Computed values

1. Mo2Sn3Se10 (C2/m): r2SCAN+rVV10 energy of formation -0.38 eV per atom
2. BaCo2Ga2 (I4/mmm): DFT-PBEsol energy of formation -0.16 eV per atom
3. Pb2LaNbO6 (C2/m): hybrid DFT (HSE06) energy of formation -2.32 eV per atom
4. Mg3PtPd8 (R-3m): DFT-PBEsol energy of formation -0.29 eV per atom
5. Ta2CoAg (Pmm2): DFT-PBEsol energy of formation 0.23 eV per atom
6. La3IrCuNiAl3 (P-62m): DFT (r2SCAN) energy of formation -0.61 eV per atom
7. TiSb2O6F2 (P-3m1): SevenNet-0+D3(BJ) (machine-learned potential) (remark: doubtful: it relaxed to a cell whose proportions differ from the given one's by over 8%) energy of formation -1.81 eV per atom
8. PdSe (R-3m): SCAN (remark: doubtful: it includes the strain energy of another functional's geometry) energy of formation -0.25 eV per atom